DFT results

[HSE06 ΔSCF on r2SCAN geometries] tetragonal GeO2, Sb_Ge center, charge +1, atom: O with 2 Ge at 1.89 Å and 1 Sb at 1.96 Å, 2.0 Å from the defect (remark: such values missed their lab check): O 1s core-electron binding energy shift (ΔCEBE) relative to the pristine lattice = 0.76 eV
[r2SCAN+rVV10] polar Pca2₁ phase of ZrO2 doped with N on 6.25% of anion sites and compensated by vacancies on 3.12% of O sites, relaxed lattice, Zr32O58N4 simulation cell (remark: the polar phase is strongly distorted; a more distorted form of the stress-free polar phase is lower): ECN(Zr) = 6.6, average length of bonds to Zr = 2.149 Å, ECN(N) = 3.8, average length of bonds to N = 2.162 Å, ECN(O) = 3.4, average length of bonds to O = 2.147 Å
[rev-vdW-DF2] MoCl4 on the (321) surface of molybdenum (remark: this method missed its lab check on binding energies; some starts fell apart, so it may be short-lived): harmonic Gibbs free energy of adsorption at 10 Pa and 200 °C = -4.56 eV, harmonic Gibbs free energy of adsorption at 10 Pa and 300 °C = -4.28 eV, harmonic Gibbs free energy of adsorption at 10 Pa and 400 °C = -4.00 eV
[rev-vdW-DF2] antiparallel bilayer of GaS on H-MoTe2 in AbA CbbC stacking, stacking listed bottom to top, anions in uppercase, layers strained to a common in-plane lattice constant (remark: not checked against measurements): electrostatic potential jump from the vacuum below to the vacuum above = 6.4 mV, interlayer shear mode of rigid layers = 13.4 cm-1, interlayer breathing mode frequency in the rigid-layer approximation = 25.5 cm-1
[rev-vdW-DF2] I atom transfer from adsorbed SiCl2I to the Si-terminated Mo3Si(110) surface, leaving SiCl2* (remark: not checked against measurements): energy of reaction with all species adsorbed separately = 0.00 eV
[LDA] Sm-doped polar orthorhombic HfO2 (Pca2₁) with Sm on 6.25% of cation sites and charge-compensating vacancies on 1.56% of O sites, fully relaxed, one Hf30Sm2O63 SQS, lowest unconstrained polarization switching pathway found for 32 f.u. (remark: not checked against measurements): ΔEsw (switching barrier) = 46.8 meV per formula unit
[PBEsol] Mo_5 on Si(111) terminated with 1 ML CH3, counted as one CH3 per top Si atom, most stable structure located, not reacted with the substrate (remark: the same calculation in r2SCAN+rVV10 missed its lab check; an atom lies within the surface; may include a change of the surface itself; includes the cost of raising sunken adatoms to the surface; rests on an intact structure that is metastable against reacting with the surface): E_detach (one atom to an isolated adatom) = 1.69 eV
[HSE06] monoclinic HfO2, substitutional vanadium on the Hf site, most stable configuration of each charge state (remark: the supercell may bias an open shell's anisotropy; not checked against measurements): lowest principal value of the force dipole tensor at defect charge q = -1, Fermi level at the top of the valence band (positive when it dilates the crystal) = -6.9 eV, intermediate principal value of the force dipole tensor (elastic dipole, positive for dilation of the crystal) in the -1 charge state, EF at the valence band top = -5.8 eV, maximum eigenvalue of the elastic dipole tensor Pij for q = -1 and EF = E_VBM (positive = expansive) = -1.0 eV
[rev-vdW-DF2] SiIN(C(CH3)(NCH3))(CH3) adsorbed on Si-terminated MnP-type RhSi(011) (axes b < a < c): sum of net atomic Bader charges over the adsorbate = 0.18 e, ΔΦ (after minus before adsorption) at one adsorbate per 1.58 nm² = -1.04 eV, top harmonic vibrational frequency of the adsorbed species = 3092 cm-1
[ωB97M-V/SMD//B3LYP-D4] Si–N bond cleavage by HF together with H3O⁺ in the silicon nitride cluster model Si(NH2)2(OH)-NHSiH3 in aqueous solution, 3 extra explicit H2O, [preassociated etchant] = 1 M, associative mechanism (remark: this method missed its lab check): free energy of the pre-reaction complex with respect to the isolated reactants at 25 °C = -23.1 kJ mol⁻¹, ΔG_TS1 referenced to the separate reactants (Si–F bond making and H transfer, T = 25 °C) = -14.6 kJ mol⁻¹, free energy of intermediate 1 (adduct) at 25 °C with respect to the separated reactants = -53.3 kJ mol⁻¹, free energy of intermediate 2 (an adduct) with respect to the isolated reactants at 25 °C = -110.6 kJ mol⁻¹, TS3 free energy referenced to the free reactants (Si-O bond making, 25 °C) = -85.2 kJ mol⁻¹, Gibbs free energy of the third intermediate (adduct) relative to the separated reactants at 25 °C = -98.1 kJ mol⁻¹
[RPBE on r2SCAN+rVV10 geometries] single Zn atom on freestanding pristine monolayer MoTe2 in the 1H phase (remark: not checked against measurements): penetration barrier through the sheet from the landing site = 2.43 eV
[r2SCAN] TiN, Cr_Ti center (remark: not checked against measurements): trace of the relaxation volume tensor = -1.0 Å^3, solute local moment = 2.3 μB, total magnetization change on defect formation = 2.1 μB, strain derivative of the formation energy under tensile biaxial strain in the (001) plane = 30 meV/%, strain derivative of the defect formation energy under uniaxial tension along [100] = 12 meV/%